DD-RSH-CAM gives Ir on Ti's site in Pb2ZrTiO6 in R3m (remark: spin-orbit coupling matters here, and is left out; less sure for a partly filled d or f shell) a transition level above valence band (-1/-5) of 3.37 eV and a transition level below conduction band (-1/-5) of 1.04 eV.

r2SCAN+rVV10 gives the etch step (*Ge)SiHCl2 + H2O(g) → *GeH + SiHCl2(OH)(g) (H2O breaking the last Si-Ge back bond) on Ge(111), with one H on each top Ge atom (1.25 nm² cell) (remark: its k-points omit Γ, so the gap may be too wide) a lowest unoccupied level of the slab (after the step, with any gaseous product gone, relative to vacuum) of -3.20 eV.

r2SCAN+rVV10//rev-vdW-DF2 gives the surface reaction HCHO_ads → HCO_ads + H_ads on Mo(110) with 1.8 × 10¹⁴ cm⁻² of preadsorbed CH2CHCHCH2 (1.12 nm² cell) (remark: the same calculation in rev-vdW-DF2 missed its lab check on clean surfaces' barriers; the layer has a lower arrangement that the search missed; any barrier to entering the layer is left out) an energy of the transition state relative to the gas-phase reactant of -2.30 eV.

TASK on r2SCAN geometries gives InGaZnO4 (space group R3m) with 4% Ti substitution on the In sublattice (4.9×10²⁰ cm⁻³) (crystal with Ga and Zn in separate layers, periodic array of neutral dopants, at the undoped r2SCAN lattice, no spin-orbit coupling) (remark: the same calculation in HSE06 missed its lab check; dopant states pin the Fermi level, so the carrier count is an estimate) an optical effective mass along c (undoped host with as many electrons in rigid bands) of 0.364 m_e and an optical effective mass perpendicular to c (undoped host with as many electrons in rigid bands) of 0.356 m_e.

r2SCAN ΔSCF on r2SCAN+rVV10 geometries predicts that a Cl atom (in AlCl2; bonded to Al, and to Ga of the surface; accepting an H bond from O) of the adsorbed product of the step O-H* + AlCl3 → O-AlCl2* + HCl on β-phase Ga2O3 (010) facet with a hydroxyl layer of 5.8 terminally bound and 5.8 bridge-bonded OH per nm² (coverage 0.73 per nm²) (remark: not checked against measurements; the product may have lower forms) has a core-level Cl 2p3/2 binding-energy shift (relative to Cl bonded to Al in gaseous AlCl3) of -2.42 eV, an initial-state part of the Cl 2p3/2 shift (relative to Cl bonded to Al in gaseous AlCl3) of -0.89 eV and a final-state (screening) part of the Cl 2p3/2 shift (relative to Cl bonded to Al in gaseous AlCl3) of -1.53 eV.

PBEsol ΔSCF on r2SCAN+rVV10 geometries predicts that a C atom (in CH3N; bonded to 3 H and N) of the adsorbed product of the step NMe2* → NMe* + CH3* (earlier: NMe2 is adsorbed alone) on clean Rh(111) surface (coverage 1.01 per nm²) (remark: not checked against measurements; the product may have lower forms) has a core-level C 1s binding-energy shift (relative to C bonded to 3 H and N in gaseous HNMe2, after adding the adsorbate-free surface's work function) of -0.95 eV.

r2SCAN+rVV10 predicts that a surface O atom (bonded to Zr, and to Zr of the adsorbate; accepting an H bond from O; 0.5 Å above the adsorbate-free surface's top heavy atom) beside the adsorbed product of the step O-H* + O-Zr(C5H5)(NMe2)2* → (O)2Zr(C5H5)(NMe2)* + HNMe2 (earlier: ZrCp(NMe2)3 binds at O-H and loses NMe2 as HNMe2) on surface-hydroxylated m-ZrO2(-111) (4.5 OH_br/nm²) (coverage 0.75 per nm²) (remark: the product may have lower forms) has a bond length O-Zr of 2.04 Å, a bond length O-Zr (to the adsorbate) of 1.95 Å and a hydrogen-bond length from H to its acceptor (accepted from O) of 2.00 Å.

r2SCAN with semicore states gives an O atom (bonded to 1 Ga and 3 Zn at 1.85 to 2.04 Å) in amorphous Ga-Zn oxide (Ga:Zn = 1:5) (defect-free, quenched sample 5) (remark: such values missed their lab check; a learned potential made the glass) a quadrupole coupling C_Q of ¹⁷O of -2.38 MHz.